Simulation summary

Formula	Space group	System	Functional	Remark	Highest Γ-point phonon frequency [1/cm]
AlBP2	P3m1	[1-100] axis strained uniaxially by +0.5%	DFT-r2SCAN	without LO-TO splitting	700
arsenic sulfoiodide	P2_1/m	lattice parameters set to AsSBr values	rVV10	without LO-TO splitting	302